DFT results

monoclinic GeSn7Te8 [Cm] by rev-vdW-DF2 => theoretical density 6.314 g/cm^3, ⟨dNN⟩ 2.933 Å, length of lattice vector a 9.280 Å, b lattice parameter 8.923 Å, c-axis lattice parameter 12.22 Å, β (conventional cell) 90.28 °
monoclinic CsCu2Se6Ti2Tl [Pm] by r2SCAN => theoretical density 5.772 g/cm^3, ⟨dNN⟩ 2.624 Å, length of lattice vector a 8.783 Å, b lattice parameter 3.793 Å, c-axis lattice parameter 9.864 Å, β (conventional cell) 115.2 °
monoclinic Cd2Cl12Ir2KRb [C2] by HSE06 => theoretical density 3.625 g/cm^3, ⟨dNN⟩ 2.481 Å, length of lattice vector a 15.63 Å, b lattice parameter 11.38 Å, c-axis lattice parameter 6.572 Å, β (conventional cell) 114.8 °
Cu2Au2InSb [Imm2] by r2SCAN => theoretical density 11.63 g/cm^3, ⟨dNN⟩ 2.711 Å, length of lattice vector a 5.430 Å, b lattice parameter 5.638 Å, c-axis lattice parameter 7.068 Å, average distance between Cu and its 6 nearest neighbours 2.663 Å
monoclinic Ag2CoO6TeZn [C2] by r2SCAN => theoretical density 6.126 g/cm^3, ⟨dNN⟩ 1.995 Å, length of lattice vector a 5.324 Å, b lattice parameter 9.200 Å, c-axis lattice parameter 6.301 Å, β (conventional cell) 98.07 °
tetragonal Br2Cl4CsRbRu [I-4m2] by PBEsol => theoretical density 3.957 g/cm^3, ⟨dNN⟩ 2.634 Å, length of lattice vector a 7.260 Å, c-axis lattice parameter 9.890 Å, average distance between Rb and its 12 nearest neighbours 3.591 Å, average distance between Cs and its 12 nearest neighbours 3.591 Å
orthorhombic B4Fe2Mn3W [Amm2] by PBEsol => theoretical density 9.289 g/cm^3, ⟨dNN⟩ 2.030 Å, length of lattice vector a 3.041 Å, b lattice parameter 7.653 Å, c-axis lattice parameter 7.736 Å, average distance between Mn and its 6 nearest neighbours 2.193 Å
Co3PtNi2Cu2Al8 [I4mm] by r2SCAN => theoretical density 7.042 g/cm^3, ⟨dNN⟩ 2.486 Å, length of lattice vector a 4.100 Å, c-axis lattice parameter 23.35 Å, average distance between Co and its 8 nearest neighbours 2.494 Å, average distance between Pt and its 8 nearest neighbours 2.559 Å
orthorhombic CoNi2Pd3Ti6 [Cmmm] by r2SCAN => theoretical density 7.626 g/cm^3, ⟨dNN⟩ 2.618 Å, length of lattice vector a 3.971 Å, b lattice parameter 11.94 Å, c-axis lattice parameter 7.192 Å, average distance between Co and its 12 nearest neighbours 2.663 Å
orthorhombic GeSi3Ta2 [Amm2] by r2SCAN => theoretical density 9.634 g/cm^3, ⟨dNN⟩ 2.693 Å, length of lattice vector a 4.664 Å, b lattice parameter 4.665 Å, c-axis lattice parameter 8.219 Å, average distance between Ge and its 10 nearest neighbours 2.715 Å
triclinic AgCdLiS2Se2Si [P1] by r2SCAN => theoretical density 4.320 g/cm^3, ⟨dNN⟩ 2.311 Å, length of lattice vector a 5.645 Å, b lattice parameter 5.652 Å, c-axis lattice parameter 6.965 Å, average distance between S and its 4 nearest neighbours 2.415 Å
monoclinic Lu2NbO8V [C2] by PBEsol => theoretical density 7.462 g/cm^3, ⟨dNN⟩ 1.876 Å, length of lattice vector a 7.064 Å, b lattice parameter 10.84 Å, c-axis lattice parameter 5.010 Å, β (conventional cell) 133.9 °
monoclinic Ba2Cr2Cu2STe5 [Pm] by r2SCAN => theoretical density 5.922 g/cm^3, ⟨dNN⟩ 2.714 Å, length of lattice vector a 7.995 Å, b lattice parameter 4.151 Å, c-axis lattice parameter 10.52 Å, β (conventional cell) 109.3 °
monoclinic Al2AsGa8PSb8 [Cm] by r2SCAN => theoretical density 5.105 g/cm^3, ⟨dNN⟩ 2.576 Å, length of lattice vector a 34.95 Å, b lattice parameter 4.271 Å, c-axis lattice parameter 7.392 Å, β (conventional cell) 94.07 °
Nb3WPt2Al6 [R3m] by r2SCAN => theoretical density 9.133 g/cm^3, ⟨dNN⟩ 2.613 Å, length of lattice vector a 5.153 Å, c-axis lattice parameter 24.07 Å, average distance between W and its 16 nearest neighbours 3.000 Å, average distance between Nb and its 16 nearest neighbours 3.012 Å
MgGeSbAs [I212121] by HSE06 => theoretical density 4.389 g/cm^3, ⟨dNN⟩ 2.552 Å, length of lattice vector a 6.106 Å, b lattice parameter 6.246 Å, c-axis lattice parameter 11.65 Å, average distance between As and its 4 nearest neighbours 2.559 Å
Fe10SnPb [C2/m] by PBEsol => theoretical density 9.752 g/cm^3, ⟨dNN⟩ 2.466 Å, length of lattice vector a 8.173 Å, b lattice parameter 8.166 Å, c-axis lattice parameter 4.953 Å, β (conventional cell) 114.4 °
Zn3Cd5S8 [Cm] by PBEsol => theoretical density 4.665 g/cm^3, ⟨dNN⟩ 2.400 Å, length of lattice vector a 27.06 Å, b lattice parameter 3.975 Å, c-axis lattice parameter 6.941 Å, β (conventional cell) 104.6 °
TiV3O8 [Immm] by r2SCAN => theoretical density 4.574 g/cm^3, ⟨dNN⟩ 1.917 Å, length of lattice vector a 5.749 Å, b lattice parameter 6.427 Å, c-axis lattice parameter 6.459 Å, average distance between V and its 6 nearest neighbours 1.922 Å
orthorhombic Co3FeNi12 [Amm2] by r2SCAN => theoretical density 9.127 g/cm^3, ⟨dNN⟩ 2.449 Å, length of lattice vector a 4.922 Å, b lattice parameter 4.923 Å, c-axis lattice parameter 14.07 Å, average distance between Co and its 12 nearest neighbours 2.468 Å
hexagonal Cr3Nb4 [P6/mmm] by r2SCAN => theoretical density 8.119 g/cm^3, ⟨dNN⟩ 2.589 Å, length of lattice vector a 4.890 Å, c-axis lattice parameter 5.211 Å, average distance between Nb and its 14 nearest neighbours 2.938 Å
Mg2HgO3 [C2/m] by r²SCAN+D3(BJ) => theoretical density 7.410 g/cm^3, ⟨dNN⟩ 2.145 Å, length of lattice vector a 16.34 Å, b lattice parameter 3.099 Å, c-axis lattice parameter 5.589 Å, β (conventional cell) 109.7 °
Rb2MgIBr3 [C2/m] by HSE06 => theoretical density 3.494 g/cm^3, ⟨dNN⟩ 2.912 Å, average distance between I and its 2 nearest neighbours 2.895 Å
SrCaZn2Cl8 [I-4] by PBEsol => theoretical density 3.172 g/cm^3, ⟨dNN⟩ 2.376 Å, length of lattice vector a 6.361 Å, c-axis lattice parameter 14.03 Å, average distance between Sr and its 8 nearest neighbours 2.966 Å, average distance between Ca and its 8 nearest neighbours 2.884 Å
monoclinic Br2ClCs2Hg2I3 [Pm] by r2SCAN => theoretical density 4.546 g/cm^3, ⟨dNN⟩ 2.824 Å, length of lattice vector a 8.072 Å, b lattice parameter 6.787 Å, c-axis lattice parameter 8.739 Å, β (conventional cell) 108.5 °
NaLiRa2Ag2As4 [C222] by r2SCAN => theoretical density 6.730 g/cm^3, ⟨dNN⟩ 2.842 Å, length of lattice vector a 6.683 Å, b lattice parameter 11.01 Å, c-axis lattice parameter 6.690 Å, average distance between Li and its 4 nearest neighbours 2.705 Å
NbPtNi4 [F-43m] by r2SCAN => theoretical density 11.91 g/cm^3, ⟨dNN⟩ 2.477 Å, length of lattice vector a 6.630 Å, average distance between Ni and its 6 nearest neighbours 2.344 Å
orthorhombic Ag2Au3BiIn2 [Fmmm] by PBEsol => theoretical density 13.04 g/cm^3, ⟨dNN⟩ 2.871 Å, length of lattice vector a 9.621 Å, b lattice parameter 9.788 Å, c-axis lattice parameter 13.47 Å, average distance between Ag and its 12 nearest neighbours 3.053 Å
tetragonal As4CdPb2Zn [I-4] by r2SCAN => theoretical density 6.542 g/cm^3, ⟨dNN⟩ 2.559 Å, length of lattice vector a 6.075 Å, c-axis lattice parameter 12.27 Å, average distance between Pb and its 4 nearest neighbours 2.725 Å
monoclinic Cd8S2Se3Te5Zn2 [C2] by r2SCAN => theoretical density 5.478 g/cm^3, ⟨dNN⟩ 2.626 Å, length of lattice vector a 6.203 Å, b lattice parameter 31.04 Å, c-axis lattice parameter 6.201 Å, β (conventional cell) 90.13 °
La4Ti2N4TeS3 [Amm2] by HSE06 => theoretical density 5.772 g/cm^3, ⟨dNN⟩ 2.398 Å, length of lattice vector a 5.761 Å, b lattice parameter 5.762 Å, c-axis lattice parameter 16.14 Å, average S nearest-neighbor distance 2.519 Å
triclinic GeO8Rb8Si [P1] by r2SCAN => theoretical density 4.078 g/cm^3, ⟨dNN⟩ 2.174 Å, length of lattice vector a 6.816 Å, b lattice parameter 6.931 Å, c-axis lattice parameter 9.333 Å, average distance between Si and its 4 nearest neighbours 1.661 Å